Calculated properties

Crystal & Space group & System & Functional & Remark & Workfunction [eV] \\
\hline
Cu3Ti-type Cu₃Sn(100) slab & - & 4.3 Å slab & PBEsol+D3(BJ) & - & 4.60 \\
ordered TaAs₀.₅P₀.₅(010) slab & Imm2, #44 & 5.1 Å slab & PBEsol & - & 4.58 \\
Bi₂S₃ & - & P substitutional on S (PS) (3-fold site) in a sheet, with 16.7% phosphorus & LDA & doubtful & 6.44 \\
CN₂Nb₄(100) slab & I4̄m2, #119 & 8.8 Å slab & PBEsol & - & 3.37 \\
IrNa₄O₄(001) slab & I4/m, #87 & 9.5 Å slab & PBE & - & 3.35 \\
NbSe₄W & Cm, #8 & free-standing 2D crystal, 1L & PBE+D3(BJ) & - & 5.32 \\
HSn₃ & - & free-standing 2D crystal, H → Br in the outermost H layer & RPBE & - & 5.72 \\
ordered PtGe₀.₅Si₀.₅ & - & (100)-oriented slab, ~7 Å thick, indexed on the ordered crystal's axes, outermost Ge replaced by Pb & PBEsol & - & 4.48 \\
MnP-type GePt(001) slab & - & 9.1 Å slab & optB88-vdW & - & 4.84 \\
ordered W₀.₅Mo₀.₅N(110) slab & Pmm2, #25 & 7.0 Å slab & r2SCAN & - & 3.79 \\
SiTi(010) slab & Cmmm, #65 & 10.5 Å slab & r2SCAN & - & 3.62 \\
ReSSe & P3̄m1, #164 & free-standing 2D crystal, 3 monolayers & PBEsol & doubtful & 3.92 \\
TiPtSi & F-43m & (110) surface, 4.2 Å film & revPBE & - & 3.97 \\
ordered Ga₀.₁₂₅Al₀.₈₇₅(112̄0) slab & R3̄m, #166 & 4.1 Å slab & LDA & - & 4.37 \\
Ge₂PbSi(112̄0) slab & R3m, #160 & 6.3 Å slab & RPBE & - & 4.08 \\
ordered W₀.₅Mo₀.₅(110) slab & Cmme, #67 & 7.7 Å slab & PBEsol & - & 4.39 \\
LiMg₂Sn(010) slab & Cm, #8 & 8.1 Å slab & PBEsol & - & 3.83 \\
NbWO4 & - & (100) film, about 10 Å thick ({110} on the underlying tetragonal axes), with Se for the outermost O & PBEsol & - & 4.55 \\
BaRhAgAs2 & I-4m2 & (100) surface, 4.4 Å film & PBE & - & 4.33 \\
CrSb₂Ti(112̄0) slab & P3̄m1, #164 & 4.0 Å slab & PBEsol & - & 4.92 \\
δ-AuSn & P63/mmc & (10-10) surface, 11.3 Å film & PBEsol & - & 4.38 \\
Si₂Ti & - & (001)-oriented slab, ≈9 Å thick, Ti → Ta substitution at the outermost Ti sites & PW91 & - & 4.20 \\
STi & - & (101̄0)-oriented slab, ≈8 Å thick, S → O substitution at the outermost S sites & HSE06 & doubtful: this k-mesh is coarse for a metal & 2.40 \\
Au & - & (001)-oriented slab, ≈10 Å thick, Au → Fe substitution at the outermost Au sites & RPBE & - & 4.04 \\